First-principles data

## Co2Cu2Al in No. 44, (110) surface plane, thickness t = 6.2 Å
r²SCAN results
net magnetization: 0.65 μB/atom

## Sb2SeTe2 in No. 160, ultrathin sheet, 1 monolayer
r2SCAN+D3(BJ) results
remark: doubtful: it includes the strain energy of another functional's geometry
E_f: -0.09 eV/atom

## Mn in Fm-3m, Mo substituting for Mn, 6.25% Mo
GGA-PBE results
remark: doubtful: the cells may be in different spin or electronic states, so their differences needn't come from the stated change
mean density of states in a window of roughly ±0.4 eV centred on EF: 1.440 states/eV per atom
electron spin polarization in an energy window around EF: 2.39 %
total spin moment ms of the cell: 5.449 Bohr magnetons
maximum spin magnetic moment on a single atom: 1.585 Bohr magnetons

## ZrCo6Si4Ge2 in No. 156
r2SCAN+rVV10 results
remark: doubtful: it includes the strain energy of another functional's geometry
mixing energy relative to ZrCo6Ge6 and ZrCo6Si6 in the P6/mmm structure: -3.516 meV per atom

## MnP-type chromium phosphide, Mn on the Cr site (Mn_Cr), sublattice concentration 1/16
r²SCAN results
mean density of states in a window of roughly ±0.4 eV centred on EF: 0.810 states/eV per atom

## LaNbO4 in I41/a, (001) surface, 11.7 Å film
rev-vdW-DF2 results
E_vac − E_CBM: 3.22 eV

## Ba2ZrSnO6 in No. 123
GGA-PBE results
unit-cell edge length a: 4.224 angstrom
c-axis lattice parameter: 8.375 angstrom
volumetric mass density: 6.451 g/cm^3
mean nearest-neighbour (NN) spacing: 2.270 angstrom
Zr–neighbour distance averaged over the 6 closest atoms: 2.111 angstrom

## RhCo3 in No. 187
GGA-PBEsol results
mean density of states in a window of roughly ±0.4 eV centred on EF: 1.126 states/eV per atom
electron spin polarization in an energy window around EF: -25.12 %
maximum spin magnetic moment on a single atom: 1.724 Bohr magnetons

## lanthanum yttrium oxide in No. 156, (11-20) surface plane, thickness t = 3.8 Å
GGA-PBE results
remark: doubtful: it includes the strain energy of another functional's geometry
surface formation energy: 0.89 J m⁻²

## Al3Ag in No. 221, (111) surface plane, thickness t = 4.7 Å
revPBE results
remark: doubtful: it includes the strain energy of another functional's geometry
surface formation energy: 0.54 J m⁻²

## In3GaO6 in No. 146
GGA-PBEsol results
mean atomic volume: 11.9 Å³ per atom

## NbMoAl10 in No. 148, Mn on the Mo site (Mn_Mo), sublattice concentration 1/4
GGA-PBE results
remark: doubtful
total spin moment ms of the cell: 0.960 Bohr magnetons
maximum spin magnetic moment on a single atom: 1.219 Bohr magnetons

## MgHgI4 in No. 11
PET-OMAD-S+D3(BJ) (machine-learned potential) results
mean atomic volume: 36.3 Å³ per atom

## Ga6P5N in Cm, Sn substituting for Ga (site 2 of 4), 1 in 18
r2SCAN+rVV10 results
substitution energy: 1.16 eV

## Pb4S2SeTe in R3m, (11-20) surface, 8.8 Å film
r²SCAN results
E_vac − E_CBM: 3.38 eV

## ScAlN2 in C2
GGA-PBE results
volumetric mass density: 4.123 g/cm^3
mean nearest-neighbour (NN) spacing: 2.082 angstrom
unit-cell edge length a: 5.314 angstrom
lattice parameter b: 9.119 angstrom
c-axis lattice parameter: 5.311 angstrom
interaxial angle β in the conventional cell: 110.2 degrees

## GaScAl2O6 in Imm2, P substituting for O (next to 2 Al and 1 Sc), 1 in 24
r²SCAN results
total spin moment ms of the cell: 1 Bohr magnetons
maximum spin magnetic moment on a single atom: 0.311 Bohr magnetons

## barium pernitride in No. 15, (010) surface plane, thickness t = 6.5 Å
PET-MAD-S 1.6 (machine-learned potential) results
surface formation energy: 0.65 J m⁻²

## Ni3Ga in Pm-3m, (111) surface, 4.1 Å film
GGA-PBE results
work function: 4.82 eV

## wurtzite indium phosphide, neutral In vacancy (V_In), 36-atom host supercell
revPBE results
remark: doubtful: the moment doesn't fit the electron count, so bands are partly filled on this k-mesh
total spin moment ms of the cell: 1.5 Bohr magnetons
maximum spin magnetic moment on a single atom: 0.494 Bohr magnetons

## AlIn2GaAs2Sb2 in No. 25, neutral Al-on-In antisite defect (Al_In), 32-atom host supercell
GGA-PBEsol results
average outward displacement of the defect's nearest neighbors: -0.127 angstrom
largest atomic shift in the host crystal: 0.132 angstrom

## TiVO4 in I-4m2, (100) surface, 7.5 Å film
DFT-LDA results
net magnetization: 0.13 μB/atom

## 3R-niobium disulfide in No. 160, ultrathin sheet, 4-layer-thick film
PBE+D3(BJ) results
cleavage energy Ecl: 0.58 J m⁻²

## LiGd3Ag4 in Im-3m
WC results
electron spin polarization in an energy window around EF: -44.41 %
maximum spin magnetic moment on a single atom: 7.055 Bohr magnetons